| crystal | symmetry | case | method | remark | surface energy [J/m2] | observed |
|---|---|---|---|---|---|---|
| Sr2ZrTiO6 | I4/m | (100) surface, 11.2 Å film | LDA+U | doubtful: it includes the strain energy of another functional's geometry | 1.50 | - |
| zinc blende ZnSe (110) surface | No. 216 | t_film = 8.0 Å | LDA | doubtful: it includes the strain energy of another functional's geometry | 0.52 | surface energy = 0.6 J/m² ((110) face, fracture energy, fracture experiments) |